Simulation summary

Formula; Symmetry; System; Method; Remark; Result
V_O with 2 added H near the a-HfO2/a-InGa3Zn2O8 interface; -; 0.1 Å deep in a-HfO2, measured from interface 2; HISS; "one site in one model; the defect moves or rebonds away from this site; a lower structure may be missing; includes a wider rearrangement of the stack; not checked against measurements"; "E_bind(2 H) referenced to free atoms, positive for binding, q = +2 for both initial and final states 4.44 eV; E_b relative to 2 free H atoms (positive if bound), E_F at the CBM of a-InGa3Zn2O8 4.44 eV"
interstitial Hf in amorphous Ti42C17N41; -; largest-void insertion with ionic relaxation, mean of the per-site values; PBEsol on r2SCAN geometries; "not checked against measurements; a learned potential made the glass"; heat of solution relative to bulk Hf -2.42 eV
amorphous In-Ga-Zn-O (In:Ga:Zn = 1:4:1); -; "Ga atom (neighbours O at 1.87, 1.88, 1.89, 1.99 and 2.12 Å; nearest metal Zn at 2.88 Å; 2.62 Å from the defect) at interstitial H (charge 0; as H on metal; nearest metals Zn at 2.0 Å, Ga at 2.1 Å, Ga at 2.6 Å, Ga at 2.9 Å and Ga at 3.2 Å)"; r²SCAN; "a learned potential made the glass; this method's Ga and In couplings were 30 to 70% too small in two measured radicals; the isotropic part lacks core polarization; this form is never the stable one in HSE06"; "⁶⁹Ga isotropic hyperfine coupling constant -30.1 MHz; ⁶⁹Ga hyperfine tensor principal component with the smallest absolute value -29.6 MHz; intermediate-magnitude principal value of the ⁶⁹Ga hyperfine tensor -29.8 MHz; ⁶⁹Ga HFC tensor principal value of greatest magnitude -31.1 MHz"
HfF4(100) surface; -; reaction Hf* + 4 F* + 3 CH3SH(g) → Hf vacancy + HfF(SCH3)3(g) + 3 HF(g) at a top Hf atom (originally bonded to 6 F), 1.52 nm² surface cell; r2SCAN+rVV10; this method missed its lab check on which materials etch; net reaction energy per atom removed 6.36 eV
amorphous In-Ga-Zn-O (In:Ga:Zn = 2:2:1); -; "Zn atom (bonded to 4 O; to 5 O without the defect; 2.48 Å from the defect) at interstitial H (charge -1; as H on metal; nearest metals Ga at 1.6 Å, Ga at 2.4 Å, Zn at 2.5 Å, Zn at 3.0 Å and In at 3.5 Å)"; r²SCAN; "such values missed their lab check; a learned potential made the glass; usually not the lowest form at this charge; includes a lasting rearrangement of the glass"; "electric quadrupole interaction constant C_Q(⁶⁷Zn) -29.9 MHz; EFG tensor asymmetry 0.88"
3C-SiC (F-43m) with As on 6.25% of the C sites (3.0×10²¹ cm⁻³); -; periodic array of neutral dopants, at the undoped r2SCAN lattice, no spin-orbit coupling; TASK on r2SCAN geometries; the same calculation in HSE06 missed its lab check; "Drude effective mass of the dopant-free host with as many conduction electrons, modelled with rigid bands 0.385 m₀; unscreened plasma energy of the undoped host in the rigid-band approximation at the same electron concentration 3.29 eV"
clean (100) surface of MgO; -; Ga atom (bonded to 3 C, and to O of the surface) of intact adsorbed GaMe3, θ = 0.71 nm⁻²; r2SCAN+rVV10; -; "d_min(Ga–C) 1.99 angstrom; Ga-C bond length (max) 2.01 angstrom; Ga–O bond length to the surface 2.04 angstrom; height above the topmost non-hydrogen atom of the adsorbate-free surface 2.2 angstrom"
the gas-phase reaction SnCl3(OtBu) → SnCl3(OH) + Me2C=CH2; -; -; transition-state theory on CCSD(T)//PBE0-D3(BJ); not checked against measurements; "lg(k∞/s⁻¹) at T = 200 °C -10.2; lg(k∞/s⁻¹) at T = 300 °C -5.9; lg(k∞/s⁻¹) at T = 400 °C -2.9"
a-TiO2 with a surface OH coverage of 4.1 per nm²; -; "reaction C6H6N* + H* → aniline at a full inhibitor layer of aniline (bound by aniline + OH* → C6H6N* + H2O; 2.7 per nm²), 1.46 nm² supercell"; r2SCAN+rVV10; one patch of a glass that a learned potential made; "H–N separation at the saddle point for the bond that forms 1.49 angstrom; d_TS(O–H) of the bond cleaved in the reaction 1.11 angstrom; d_TS(N–Ti) of the bond cleaved in the reaction 2.04 angstrom; lower bound for the imaginary normal-mode frequency of the first-order saddle point 438 cm⁻¹; zero-point vibrational energy correction to the reaction barrier -0.10 eV"
(111) surface of iridium with 25% of its fcc hollows occupied by oxygen in a 2×2 superstructure; -; "surface Ir atom (bonded to 9 Ir, and to I of the adsorbate; 1.2 Å below the adsorbate-free surface's top heavy atom) beside intact adsorbed SiH2I2, θ = 0.98 nm⁻²"; r2SCAN on r2SCAN+rVV10 geometries; at best metastable, as a reacted form is lower; "Bader effective charge of iridium in the ground state -0.07 e; Bader charge of Ir with the core hole (hole charge included) -0.23 e"
12-formula-unit anatase TiO2 cell containing 4 Al_Ti and 2 oxygen vacancies (V_O); -; single SQS, zero stress, space group P1, ideal anatase axes with a ≤ b; LDA; the same calculation in PBEsol on the r2SCAN+rVV10 structure missed its lab check; "electronic contribution to the permittivity along a 4.85; ε_∞ (E ∥ b) 4.55; high-frequency relative permittivity parallel to the c axis 4.84"
decomposition of chemisorbed or physisorbed Ti(NH)Br3 to surface-bound TiNBr3 and H on N/Ti-terminated TiN(100); -; -; rev-vdW-DF2; this method puts whole depositions too far uphill; energy of reaction with all species adsorbed separately 1.01 eV
pristine rhodium (111) substrate; -; "C atom (in C2H5S; bonded to 2 H, C and S) of reacted EtSH (split into C2H5S (on Rh) and H (on Rh)), θ = 1.01 nm⁻²"; RPBE ΔSCF on r2SCAN+rVV10 geometries; "its lab check passed, but had no case like this; other products may be lower"; C 1s core-level binding energy relative to E_F (calibrated against one experimental peak) 284.90 eV
slab model of the orthorhombic Pca21 HfO2 (001) surface (free-standing, 6 cation layers); -; polar axis [001], 1×2 slab with 2 OH⁻ added to the positively poled face and 2 H⁺ to the negatively poled face, 1 Hf replaced by Ca and 1 O removed per 52 Å² cell, Ca in the outermost cation layer of the positively poled face; r2SCAN+rVV10; not checked against measurements; "⟨ECoN⟩ of Ca 5.0; average bond length around calcium 2.394 angstrom; average Bader charge of Ca 1.64 e; minimum distance between Ca and the oxygen vacancy 2.13 angstrom; mean Δ(bond vector) far from dopants 0.02 angstrom"
underdense amorphous InGaZnO4 of density 5.24 g/cm³; -; "O atom (bonded to 2 In, 1 Ga and 1 Zn; 3.45 Å from the defect) at interstitial H (charge -1; as H on metal; nearest metals Zn at 1.7 Å, Zn at 1.8 Å, In at 3.1 Å, In at 3.4 Å and Zn at 3.7 Å)"; r²SCAN; "such values missed their lab check; a learned potential made the glass; the structure isn't a minimum in HSE06; usually not the lowest form at this charge; includes a lasting rearrangement of the glass"; "¹⁷O quadrupole coupling C_Q (eQV_zz/h) -2.83 MHz; EFG tensor asymmetry 0.35"
beta-gallium oxide; -; C(O)–N(O) pair, charge -1, at a 3-fold site of O, C1 but nearly Cs symmetry, atom: the defect's N, with 1 C and 3 Ga as neighbours; r²SCAN; -; "on-site force constant along the stiffest axis (all other atoms fixed) 24.3 eV/Å²; middle eigenvalue of the on-site force-constant matrix with all other atoms held fixed 23.6 eV/Å²; on-site force constant along the softest direction (all other atoms fixed) 20.4 eV/Å²"
F at the (11-21)[1-100] symmetric tilt grain boundary in hcp Ru; -; one solute atom per 0.84 nm²; r²SCAN; "only its sign was checked against measurements; the host has moments that may be an artifact"; "Rice-Wang change in work of separation per solute atom, solute at its most stable site on either fracture surface (negative if embrittling) -4.51 eV; work of separation with solute minus that without, per area (solute at the most stable site of either fracture surface) -0.86 J/m²"
diamond cubic Si; Fd-3m; In on Si's site, in its lowest form at each charge; r²SCAN; -; "relaxation volume in charge state -1 with the Fermi level at the valence band maximum 11.5 Å³; relaxation volume of the defect with charge -1, electron chemical potential at the CBM 14.3 Å³; strain derivative of the defect formation energy, dE_f/dε, for biaxial tension in the (001) plane, q = -1, E_F at the VBM -88 meV/%; first derivative of the defect formation energy with respect to tensile strain, [110] uniaxial stress, q = -1, Fermi level pinned at the top of the valence band -41 meV/%"
pair of neutral Cl and Pt atoms in vacuum; -; for the lowest-energy unrestricted determinant found; scalar-relativistic r2SCAN; -; "N_α − N_β at R = 1.3 Å 1; N_α − N_β at R = 1.4 Å 1; N_α − N_β at R = 1.5 Å 1; N_α − N_β at R = 1.6 Å 1; N_α − N_β at R = 1.8 Å 1; N_α − N_β at R = 2 Å 1"
pair of neutral B and Se atoms in vacuum; -; state: lowest found, energy reference: free atoms; scalar-relativistic CCSD(T); not checked against measurements; "interatomic potential at 1.4 Å -1.193 eV; interatomic potential at 1.5 Å -3.266 eV"
N on O's site with added H near the interface of amorphous Al2O3 on bixbyite In2O3(001); -; 2.5 Å into the bixbyite In2O3 from interface 1; HSE06; "one site in one model; the passivant doesn't stay bonded at the defect; not checked against measurements"; binding energy (positive if bound) relative to interstitial H 7.3 Å into the bixbyite In2O3 (Fermi level at the VBM of bixbyite In2O3) -0.79 eV
amorphous In-Ga-Zn-O (In:Ga:Zn = 5:1:3); -; In atom (bonded to 6 O at 2.13 to 2.27 Å) (the higher in coupling of 2 such), non-defective cell, melt-quench realization 2; LAK on r2SCAN geometries; "such values missed their lab check, which had only other elements; a learned potential made the glass"; C_Q(¹¹⁵In) 123 MHz
(101)-oriented alpha-cristobalite SiO2 with 4.9 Q3 Si-OH surface sites per nm²; -; "band of the Mo-O stretch of O bonded to Mo and Si (mixed with the Si-O stretch of O bonded to Mo and Si; one mode per cell) at the reacting site after the step O-MoCl4* + H2O + H2O → O-MoCl3(OH)* + HCl + H2O (earlier: MoCl5 binds at O-H and loses Cl as HCl), cell area 1.6 nm²"; r2SCAN+rVV10; "not checked against measurements; the product may have lower forms"; absolute IR intensity A per cell (E-field perpendicular to the surface) 380 km/mol
decomposition of chemisorbed or physisorbed CO2 to surface-bound CO and O on Co/Si-terminated CoSi2(110); -; -; harmonic transition-state theory on optB88-vdW//rev-vdW-DF2; the same calculation in rev-vdW-DF2 missed its lab check on barriers; "log10 of the rate constant of the forward reaction in s⁻¹ at 200 °C 10.9; log10 of the rate constant of the forward reaction in s⁻¹ at 300 °C 11.4; log10 of the rate constant of the forward reaction in s⁻¹ at 400 °C 11.8; common logarithm of the rate constant of the back reaction in s⁻¹ per site, at 300 °C and unit coverages -5.2; log10 of the reactive sticking coefficient at 300 °C -0.3"